A neutral vanadium monovacancy (next to 8 Ru) in Ru₆V₅Si (Cmmm, no. 65) (periodic cell with 36 atoms) was studied in r2SCAN, where its density of states N(E) averaged over approximately EF ± 0.4 eV equals 0.912 states/eV per atom.
Within r2SCAN, the (100) surface of Sc2MnRh3 (Cmmm) (6.5 Å film) is found to have a work function of 4.21 eV.
Ag3InGa2Se6 (C2/m) was studied in PBEsol, where its density ρ equals 7.159 g/cm3, its ⟨dNN⟩ equals 2.668 Å, its length of lattice vector a equals 6.644 Å, its cell length b equals 11.49 Å, its lattice parameter c equals 6.770 Å and its β (conventional cell) equals 109.2 °.
A substitutional antimony impurity at the germanium site in RhZr₄Ge (I422, no. 97) (substitution level 1/4) was studied in BEEF-vdW (remark: doubtful: it includes the strain energy of another functional's geometry), where its ΔE_sub equals 0.49 eV.
Ag substituting for Ni in Pd4NiCuSn2 (Pmmm) (1 in 4) was studied in r²SCAN+rVV10, where its ΔE_sub equals 0.53 eV.
SnAg₃ (P6₃/mmc, no. 194) was studied in MACE-MPA-0 (machine-learned potential), where its elastic tensor component C44 equals 17.90 GPa, its Poisson's ratio (Voigt–Reuss–Hill average) equals 0.367, its polycrystalline longitudinal sound velocity equals 3.012 km s⁻¹, its transverse acoustic velocity vT in polycrystalline form equals 1.380 km s⁻¹ and its θD from elastic constants equals 172.0 K.
HfIn₂Cl₂Br₄ (001) (C2/m, no. 12) (film thickness 17.9 Å) was studied in r2SCAN, where its conduction band minimum below the vacuum level equals 3.59 eV.
Within HSE06, a (110) film of MgRu2Al3 (about 9 Å thick (on the ordered crystal's own axes), with In for the outermost Al) (remark: doubtful) is found to have a density of states N(E) averaged over approximately EF ± 0.2 eV of 0.321 states/eV per atom.
Within vdW-DF3-opt1, GaCuV₂ (001) (P2₁/m, no. 11) (film thickness 8.3 Å) is found to have a density of states N(E) averaged over approximately EF ± 0.2 eV of 0.810 states/eV per atom.
Within HISS, Al₂Cu₂Ni (010) (Cm, no. 8) (film thickness 5.3 Å) (remark: doubtful) is found to have a density of states N(E) averaged over approximately EF ± 0.2 eV of 0.265 states/eV per atom.
A neutral hafnium antisite on the iron site in CuFeHf₂ (Fm-3m, no. 225) (periodic cell with 32 atoms) was studied in PBEsol+DMFT, where its maximum long-time d-shell magnetic moment in the paramagnetic phase equals 0.470 μ_B and its maximum equal-time d-shell moment equals 1.748 μ_B.
A substitutional gallium impurity at the selenium site in CuAuSeS₃ (P2₁/m, no. 11) (x_Ga = 12.5%) was studied in r2SCAN (remark: doubtful: the moment doesn't fit the electron count, so bands are partly filled on this k-mesh), where its total spin magnetic moment of the cell equals 0.500 μ_B and its maximum spin magnetic moment on a single atom equals 0.069 μ_B.